Computed values

At the r²SCAN+rVV10 level, the reaction Ru(EtCp)(NC4H4) → C11H12NRu* + H* (by C-H scission; Ru(EtCp)(NC4H4) = (ethylcyclopentadienyl)(pyrrolyl)ruthenium) at a full inhibitor layer of aniline (bound by aniline → C6H6N* + ½ H2; 5.4 per nm²), less one molecule per cell, on clean Cu(111) (in-plane cell area 1.48 nm²) (remark: not checked against measurements; the top may be a constrained point on the way into the layer) shows a transition-state energy (relative to the separated reactants) of 1.69 eV, an activation barrier (from the adsorbed state) of 2.29 eV and a shift of the transition-state energy by the inhibitor (inhibited less uninhibited surface, each at its best site) of 1.71 eV.

According to r²SCAN+rVV10, the reaction [C2H5S]* + Ru(tmm)(CO)3 → [C2H5S]Ru(tmm)(CO)2* + CO (Ru(tmm)(CO)3 = tricarbonyl(trimethylenemethane)ruthenium) at a full inhibitor layer of diethyl disulfide (bound by Et2S2 → 2 C2H5S*; 2.8 per nm²), less one molecule per cell, on bare TiN(100) (1.78 nm² cell) (remark: not checked against measurements; a higher saddle may lie on the way; from a constrained structure, not a true saddle) has a transition-state energy (relative to the separated reactants) of 1.76 eV and an activation barrier (from the adsorbed state) of 2.59 eV.

According to r²SCAN+rVV10, the reaction Ru(EtCp)2 → C14H17Ru* + H* (by C-H scission, with the H going to the surface's O; Ru(EtCp)2 = bis(ethylcyclopentadienyl)ruthenium) at a full inhibitor layer of butanethiol (bound by BuSH → C4H9S* + ½ H2; 5.7 per nm²) on O-precovered Ru(0001) (θ = 0.25 ML, hcp hollows, 2×2 structure) (in-plane cell area 1.76 nm²) (remark: not checked against measurements; from a constrained structure, not a true saddle; the inhibitors move aside, over an unknown barrier) has a transition-state energy (relative to the separated reactants) of 4.35 eV, an activation barrier (from the adsorbed state) of 4.90 eV and a shift of the transition-state energy by the inhibitor (inhibited less uninhibited surface, each at its best site) of 5.16 eV.

According to r²SCAN+rVV10, the reaction O-[C3H9Si]* + LaCp3 → O-La(C5H5)2* + [C3H9Si]C5H5 (LaCp3 = tris(cyclopentadienyl)lanthanum) at a full inhibitor layer of (dimethylamino)trimethylsilane (bound by SiMe3(NMe2) + H* → SiC3H9* + C2H7N; 2.8 per nm²) on amorphous SiO$_{2}$ surface bearing 4.1 OH groups per nm² (in-plane cell area 1.45 nm²) (remark: not checked against measurements; a higher saddle may lie on the way; from a constrained structure, not a true saddle; one patch of a glass that a learned potential made; the slab has a lower form; the true top may be higher) has a transition-state energy (relative to the separated reactants) of 1.62 eV.

According to optB88-vdW//r²SCAN+rVV10, the reaction HfCl4 → HfCl3* + Cl* at a full inhibitor layer of methanethiol (bound by MeSH + OH* → CH3S* + H2O; 3.3 per nm²), less one molecule per cell, on amorphous HfO$_{2}$ surface bearing 6.7 OH groups per nm² (in-plane cell area 1.19 nm²) (remark: not checked against measurements; one patch of a glass that a learned potential made) has a transition-state energy (relative to the separated reactants) of -0.94 eV, a shift of the transition-state energy by the inhibitor (inhibited less uninhibited surface, each at its best site) of 1.06 eV and a reaction energy (from the separated reactants to the adsorbed products) of -1.37 eV.

At the optB88-vdW//r²SCAN+rVV10 level, the reaction WF6 → WF5* + F* at a full inhibitor layer of aniline (bound by aniline → C6H6N* + ½ H2; 2.7 per nm²) on clean W(110) (in-plane cell area 1.48 nm²) (remark: not checked against measurements; the inhibitors move aside, over an unknown barrier; the top may be a constrained point on the way into the layer) shows a transition-state energy (relative to the separated reactants) of -0.73 eV and a shift of the transition-state energy by the inhibitor (inhibited less uninhibited surface, each at its best site) of 0.92 eV.

At the HSE06-D3(BJ)//r²SCAN+rVV10 level, the reaction Hf(NEtMe)4 → Hf(NEtMe)3* + NEtMe* (opening one of the surface's Si-Si bonds; Hf(NEtMe)4 = tetrakis(ethylmethylamido)hafnium) on Si(100)-(2×1), with one Cl on each dimer atom (1.18 nm² cell) (remark: r2SCAN+rVV10 missed its lab check on barriers; a higher saddle may lie on the way; a lower path may exist; crowded by its periodic images) shows a transition-state energy (relative to the separated reactants) of 2.30 eV.

At the HSE06-D3(BJ)//r²SCAN+rVV10 level, the reaction [C6H5O]* + MoCl5 → Cl* + [C6H5O]MoCl4 at a full inhibitor layer of phenol (bound by phenol → C6H5O* + H*; 1.7 per nm²), less one molecule per cell, on amorphous Si$_{3}$N$_{4}$ film surface with NH$_{2}$ and NH site densities of 4.3 and 4.3 nm⁻², respectively (in-plane cell area 1.16 nm²) (remark: not checked against measurements; from a constrained structure, not a true saddle; its edge-sharing tetrahedra may be unusually reactive; one patch of a glass that a learned potential made; the slab has a lower form) shows a transition-state energy (relative to the separated reactants) of 0.86 eV.

At the optB88-vdW//r²SCAN+rVV10 level, the reaction MoF6 → MoF4* + F* + F* at a full inhibitor layer of aniline (bound by aniline → C6H6N* + ½ H2; 2.6 per nm²) on clean Mo(110) (in-plane cell area 1.54 nm²) (remark: not checked against measurements; the inhibitors move aside, over an unknown barrier) shows a transition-state energy (relative to the separated reactants) of -0.98 eV and a reaction energy (from the separated reactants to the adsorbed products) of -2.32 eV.

At the rev-vdW-DF2//r²SCAN+rVV10 level, the reaction O-[C4H12NSi]* + MoCl5 → O-MoCl4* + [C4H12NSi]Cl at a full inhibitor layer of bis(dimethylamino)dimethylsilane (bound by SiMe2(NMe2)2 + H* → SiC4H12N* + C2H7N; 2.0 per nm²) on amorphous MoO3 with 4.1 OH per nm² (a model of molybdenum's native oxide) (1.46 nm² cell) (remark: not checked against measurements; one patch of a glass that a learned potential made) shows a transition-state energy (relative to the separated reactants) of 0.11 eV, a reaction energy (from the separated reactants to the adsorbed products) of -0.28 eV and a reaction energy (from the separated reactants to the separated products) of -0.18 eV.